Crystal  Space group  Method  Result  observed
Ti3CuAg2S8  R-3m  PET-MAD-S 1.6 (machine-learned potential)  VRH shear modulus G 10.28 GPa; modulus of elasticity (Hill average) 29.64 GPa; C11 122.1 GPa; C12 64.09 GPa; C13 63.71 GPa; C33 133.4 GPa  -
Cs2Ga2As2O  C2/m  MACE-MPA-0 (machine-learned potential)  VRH shear modulus G 16.40 GPa; modulus of elasticity (Hill average) 39.71 GPa; Poisson's ratio νH in the Hill approximation 0.211; longitudinal acoustic velocity (polycrystalline average) 3.034 km s⁻¹; speed of sound (shear waves, polycrystal) 1.837 km s⁻¹; Debye temperature from elastic wave velocities 199.3 K  -
La4AuAg2Ga  R-3m  PET-OMAD-S (machine-learned potential)  VRH shear modulus G 7.50 GPa; modulus of elasticity (Hill average) 21.60 GPa; C11 74.96 GPa; C12 54.78 GPa; C13 47.56 GPa; C33 84.56 GPa  -
Mn2CoPtNi8  P2/m  MACE-MPA-0 (machine-learned potential)  VRH shear modulus G 92.17 GPa; modulus of elasticity (Hill average) 238.3 GPa; Poisson's ratio νH in the Hill approximation 0.293  -
wurtzite GaAs  -  PBEsol  VRH shear modulus G 42.54 GPa; modulus of elasticity (Hill average) 105.9 GPa; C11 131.7 GPa; C12 44.66 GPa; C13 28.84 GPa; C33 152.9 GPa  GaAs (F-43m): Young's modulus = 117 GPa; GaAs (zincblende, F-43m): shear modulus = 48.8 GPa (isotropic polycrystal average)
NiPtCu12  P-1  MACE-MPA-0 (machine-learned potential)  VRH shear modulus G 51.44 GPa; modulus of elasticity (Hill average) 137.8 GPa; highest zone-center phonon frequency of the computed cell 234.8 1/cm; energy relative to the composition-weighted average of NiCu6 and PtCu6 in their C2/m forms -4.715 meV per atom; Poisson's ratio νH in the Hill approximation 0.339; longitudinal acoustic velocity (polycrystalline average) 4.636 km s⁻¹  -
Nb8Ir  Fmmm  PET-OMAD-S (machine-learned potential)  VRH shear modulus G 49.78 GPa; modulus of elasticity (Hill average) 136.2 GPa; Poisson's ratio νH in the Hill approximation 0.368; longitudinal acoustic velocity (polycrystalline average) 4.858 km s⁻¹; speed of sound (shear waves, polycrystal) 2.220 km s⁻¹; Debye temperature from elastic wave velocities 289.2 K  -
Co2NiAgAl4  Cmmm  PET-OMat-S (machine-learned potential)  VRH shear modulus G 65.67 GPa; modulus of elasticity (Hill average) 171.1 GPa; Poisson's ratio νH in the Hill approximation 0.302; longitudinal acoustic velocity (polycrystalline average) 6.064 km s⁻¹; speed of sound (shear waves, polycrystal) 3.227 km s⁻¹; Debye temperature from elastic wave velocities 457.6 K  -
MgZrRhZn  F-43m  MACE-MPA-0 (machine-learned potential)  VRH shear modulus G 43.98 GPa; modulus of elasticity (Hill average) 115.7 GPa; C11 137.1 GPa; C12 87.73 GPa; C44 64.72 GPa; Poisson's ratio νH in the Hill approximation 0.315  -
Sr8Cd2In2SnSi3  Fmm2  PET-OMAD-S (machine-learned potential)  VRH shear modulus G 19.35 GPa; modulus of elasticity (Hill average) 48.40 GPa; highest zone-center phonon frequency of the computed cell 235.3 1/cm; energy relative to the composition-weighted average of Sr4CdInSi2 and Sr4CdInSn2 in their Pmm2 forms 5.066 meV per atom; Poisson's ratio νH in the Hill approximation 0.251; longitudinal acoustic velocity (polycrystalline average) 3.605 km s⁻¹  -
Mg2SeTe  P3m1  r2SCAN  VRH shear modulus G 15.25 GPa; modulus of elasticity (Hill average) 40.89 GPa; C11 64.70 GPa; C12 34.65 GPa; C13 29.18 GPa; C33 69.02 GPa  -
WRhPt  Imm2  PET-OMat-S (machine-learned potential)  VRH shear modulus G 132.9 GPa; modulus of elasticity (Hill average) 344.4 GPa; Poisson's ratio νH in the Hill approximation 0.296; longitudinal acoustic velocity (polycrystalline average) 5.082 km s⁻¹; speed of sound (shear waves, polycrystal) 2.736 km s⁻¹; Debye temperature from elastic wave velocities 368.5 K  -